First-principles data

* bare Al(111), ordered monolayer of the amine C12H27N (R-NH2 → RNH2*, R = dodecyl), 3.63 molecules per nm², 1 per cell: BEEF-vdW on rev-vdW-DF2 geometries (remark: not checked against measurements) work function of the bare surface 4.28 eV